Simulation summary

When Sr6S5Se in #12 is calculated with r2SCAN+D3(BJ)-ATM, the harmonic average of the effective mass of holes over crystal directions is 0.546 m_0.
When BeAu2I3Br in Cm is calculated with PBEsol, the harmonic average of the effective mass of holes over crystal directions is 0.341 m_0.
We ran GLLB-SC on TiSiC2 in #156 and found that its harmonic average of the effective mass of holes over crystal directions is 0.572 m_0.
We ran optB88-vdW on ordered BiSBr0.5I0.5 in #25 (remark: doubtful: it relaxed to a cell whose proportions differ from the given one's by over 8%) and found that its harmonic average of the effective mass of holes over crystal directions is 0.519 m_0.
When CsKNaP in #164 is calculated with PBEsol (remark: doubtful: it relaxed to a cell whose proportions differ from the given one's by over 8%), the harmonic average of the effective mass of holes over crystal directions is 1.187 m_0, the VRH shear modulus G is 7.47 GPa, the Young's modulus (Voigt–Reuss–Hill average) is 18.10 GPa, the elastic modulus C11 is 33.18 GPa and the elastic modulus C12 is 11.02 GPa.
When ordered KAuSe0.75S0.25 in #6 is calculated with r²SCAN, the harmonic average of the effective mass of holes over crystal directions is 1.883 m_0, the maximum zone-centre vibrational frequency of the computational cell is 325.3 cm-1 and the mixing energy relative to KAuS and KAuSe in the Pnma structure is 1.392 meV per atom.
When Y3Sc2GaN6 in #12 is calculated with r²SCAN, the harmonic average of the effective mass of holes over crystal directions is 0.430 m_0.
We ran r2SCAN+D3(BJ) on ordered BeGeP0.5As1.5 in #5 and found that its harmonic average of the effective mass of holes over crystal directions is 0.207 m_0.
When Ca2AgAlTe4 in #121 is calculated with r²SCAN, the harmonic average of the effective mass of holes over crystal directions is 2.176 m_0.
When KNaZn2As2 in P-3m1 is calculated with r²SCAN, the harmonic average of the effective mass of holes over crystal directions is 0.146 m_0.
When MgTiO3 (magnesium metatitanate) in #36 is calculated with vdW-DF2, the harmonic average of the effective mass of holes over crystal directions is 1.766 m_0.
We ran r²SCAN on AlVO4 (aluminum orthovanadate) in #12 (remark: doubtful) and found that its harmonic average of the effective mass of holes over crystal directions is 3.290 m_0.
When MgSiAs2 in Pna21 is calculated with LDA, the harmonic average of the effective mass of holes over crystal directions is 0.288 m_0.
When In5As3S3 in #25 is calculated with PBEsol (remark: doubtful: the gap is so narrow that the bands may be inverted), the harmonic average of the effective mass of holes over crystal directions is 0.096 m_0.
We ran PBEsol on ordered Mg1.5Zn0.5GeO4 in #164 (remark: doubtful) and found that its harmonic average of the effective mass of holes over crystal directions is 1.477 m_0.
We ran r²SCAN on BaCa2Bi2 in #164 and found that its harmonic average of the effective mass of holes over crystal directions is 0.416 m_0, its VRH shear modulus G is 17.20 GPa, its Young's modulus (Voigt–Reuss–Hill average) is 43.07 GPa, its elastic modulus C11 is 51.91 GPa, its elastic modulus C12 is 22.20 GPa and its elastic modulus C13 is 18.87 GPa.